Simulation summary

## MgTi2N in C2/m, on the lattice of MgZr2N
HSE06 results
N(E) within ~0.2 eV of EF: 0.539 states/eV per atom
average vF: 4.335 10⁵ m/s

## Pb2FeTaO6 in Pmm2, +2% uniaxial strain along [001], other dimensions held
HSE12s results
remark: not the ground state
calculated E_gap: 2.9 eV

## Ni5Al3 in P3m1, spins ferromagnetic
PBEsol results
net magnetic moment μ: 0.2 μB per atom

## VGe2 in Pnma
r2SCAN results
N(E) within ~0.4 eV of EF: 0.666 states/eV per atom
Voigt–Reuss–Hill shear modulus: 93.42 GPa
VRH-averaged elastic modulus E: 228.8 GPa
polycrystalline Poisson's ratio ν (Hill average): 0.225
polycrystalline P-wave velocity: 6.063 km/s
isotropic aggregate VS: 3.613 km/s

## HfTiO4 in P-421m, -0.5% biaxial strain in the (001) plane
PET-OMat-S (machine-learned potential) results
V/N: 12 Å³ per atom

## Cu2O in Fd-3m
WC results
calculated E_gap: 1.1 eV
measured: Cu2O (Pn-3m): band gap = 2.1 eV (298 K)

## Cd5Mg2Se7 in R3m
PBEsol results
V/N: 28 Å³ per atom

## MoCo2Cu in I4/mmm
PBEsol results
compression modulus: 263 GPa

## AgAl4 in R-3m, -3.6% uniaxial strain along [1-100]
r2SCAN results
cell parameter along the c axis: 34.42 Å
D_calc: 4.488 g cm⁻³
mean distance to the closest neighbouring atom: 2.799 Å
shortest Ag–neighbor distance in the first coordination shell: 2.799 Å
maximum first-shell bond length around silver: 2.910 Å
strain averaged over the two transverse directions: 1.209 %

## C5H8NO3PS in P21/c, at 3 GPa
TASK results
hole conductivity effective mass (directional harmonic mean): 3.999 m0

## Pb5SSe4 in C2/m, +2% biaxial strain in the (001) plane, other dimensions held
r2SCAN results
strain energy Es: 8.709 meV atom⁻¹
avg. in-plane stress (+ = tension): 2.345 GPa

## K2BaSnI6 in R3
r2SCAN results
remark: doubtful
hole conductivity effective mass (directional harmonic mean): 1.613 m0

## PbTa2O6 in P4/mmm
optB88-vdW results
Voigt–Reuss–Hill shear modulus: 89.90 GPa
VRH-averaged elastic modulus E: 236.6 GPa
elastic constant C11: 435.1 GPa
elastic constant C12: 76.59 GPa
elastic constant C13: 132.4 GPa

## Ge2Sn2STe3 in P4mm
v2-sregTM results
remark: doubtful: the gap is so narrow that the bands may be inverted
hole conductivity effective mass (directional harmonic mean): 0.111 m0

## W18O49 in P2/m, +1.5% biaxial strain in the (001) plane
r2SCAN results
maximum first-shell bond length around tungsten: 2.129 Å
strain along the (001) plane normal: -0.988 %

## Sr2SnS3 in C2/c
PBEsol results
remark: doubtful
electron effective mass m*: 0.56 m0